A (100)-oriented surface of orthorhombic ZrAu₃ (Pmmn) (7.2 Å film) was studied in r2SCAN, where its mean distance to the closest neighbouring atom equals 2.843 Å, its slab thickness d between the centres of the outermost atoms equals 5.002 Å and its shortest interatomic distance equals 2.772 Å.

Ta3Se4 (P63/m) was studied in PBEsol, where its average volume per atom equals 21.1 Å3/atom.

Within r2SCAN, a (110)-oriented surface of triclinic CuWO₄ (10.3 Å film) (remark: not the ground state; doubtful: two programs disagree under PBEsol) is found to have a net magnetic moment μ of 0.17 μB/atom.

A neutral Hg vacancy (site 2 of 2) in CdHg3Te4 (P-4m2) (32-atom cell) was studied in r2SCAN+D4, where its calculated maximum bandgap in the neighbourhood of the Fermi energy equals 0.249 eV and its calculated E_gap (HOMO-LUMO) equals 0.000 eV.

Within TM, a (101) slab of MoSi₂ (about 12 Å thick) is found to have a mean density of states in a window of roughly ±0.2 eV centred on EF of 0.437 states/eV per atom.

A neutral O monovacancy (VO) (site 1 of 7) in monoclinic Na₂Ti₆O₁₃ (C2/m) (42-atom cell, from the pure elements) was studied in HSE06 (remark: doubtful: it includes the strain energy of another functional's geometry), where its E_f equals 5.65 eV.

Within r2SCAN+rVV10, a sheet of PdSnSe4 (P2/m) (2 layers) is found to have a conduction band minimum below the vacuum level of 5.22 eV.

Co-site Sb (SbCo) (6-fold site) in cubic Ti₄Co₇Ge₆ (Im3̄m) (1 in 14) was studied in PBEsol, where its mean density of states in a window of roughly ±0.4 eV centred on EF equals 0.980 states/eV per atom, its near-EF spin polarization equals 3.51 % and its highest spin moment of any atom equals 0.076 μB.

Within r2SCAN, Co-site Ir (IrCo) in tetragonal Co₂ZrSi₂ (I4/mmm) (10% Ir) is found to have an a-axis lattice constant of 3.744 Å, a lattice constant c of 9.645 Å, a mean dopant-site bond length (CN = 4) of 2.318 Å and a volume change per atom of 1.802 %.

Within HISS+SOC, a (110)-oriented surface of tetragonal La₃Zn₂Al (P4/mmm) (13.0 Å film) is found to have a mean density of states in a window of roughly ±0.2 eV centred on EF of 0.600 states/eV per atom.

Within vdW-DF3-opt1, orthorhombic ordered AgTe₀.₅S₀.₅ (Cmc2₁) (remark: doubtful: it includes the strain energy of another functional's geometry) is found to have an E_form of -0.01 eV/atom.

A sheet of Bi2STeI2 (Pm) (3 layers) was studied in LDA, where its conduction-band effective mass equals 0.22 mₑ.

A neutral Tl monovacancy (VTl) in a sheet of RuTlOCl₄ (28-atom cell) was studied in PBEsol, where its mean density of states in a window of roughly ±0.4 eV centred on EF equals 0.492 states/eV per atom.

Within r2SCAN, the (0001) surface of Ti8Ta6Al (R-3) (11.2 Å film) is found to have a vacuum work function of 3.45 eV.

A two-dimensional crystal of hexagonal NbTe₂ (P6̄m2) (2 layers) was studied in rVV10, where its vacuum work function equals 5.23 eV.

Within HSEsol, a two-dimensional crystal of trigonal TiP₂O₆F₂ (P3̄) (2 layers) is found to have a calculated band gap of 4.86 eV.